With GGA-PBEsol, we obtain for Cu at the coincidence interface of Ru(0001) with bcc Ta(110) (one solute atom per 0.76 nm², matched at 6:5 surface cells, rotated by 19.5°, Ta strained by 0.2% and -1.8%) (remark: the same calculation in r2SCAN missed its lab check; an idealized interface, with no sites tried inside the Ta; the conductor would break within itself first) a Rice-Wang change in cleavage work per impurity atom (negative when embrittling), impurity left on the Ta side of the cleaved interface of -0.40 eV.
Calculations on the dissociation of adsorbed CHNH2 into adsorbed NH2 and adsorbed CH on the Ru/Si-terminated (110) surface of CsCl-type RuSi with RPBE//rev-vdW-DF2 yield a transition-state energy relative to the adsorbed reactant of 1.56 eV.